We ran optB86b-vdW on CoRuNi2Si2 [Pmn21] (remark: doubtful: it includes the strain energy of another functional's geometry) and found that its ΔH<sub>mix</sub> relative to CoNiSi (Pnma) and RuNiSi (Pnma) is 22.79 meV per atom.